Ca2Ti3O8 (C2/m); DFT (r2SCAN); calculated min. direct gap 3.42 eV
Cu4B12S7 (I2_12_12_1); r2SCANh; calculated min. direct gap 1.92 eV; density 3.42 g/cm^3
BiCuI4 (Imma); hybrid DFT (HSE06); calculated min. direct gap 2.64 eV; density 4.62 g/cm^3; E_compound − E_competing phases 55 meV/atom
PrZn3As3 (P6_3/mmc); hybrid DFT (HSE06) (remark: 4f levels left out); calculated min. direct gap 1.17 eV
β-hafnium nitride bromide; HSEsol; calculated min. direct gap 3.42 eV; density 8.02 g/cm^3
NaGaH3 (P-3); DFT (r2SCAN); calculated min. direct gap 3.19 eV
CsPO3 (cesium metaphosphate) (Pnma); hybrid DFT (HSE06); calculated min. direct gap 6.70 eV
ZnGeN2 (zinc germanium nitride) (Pmc2_1); hybrid DFT (HSE06); calculated min. direct gap 2.75 eV; density 6.08 g/cm^3 [experimental value: ZnGeN2 (orthorhombic, Pna21): band gap 3.3 eV (direct)]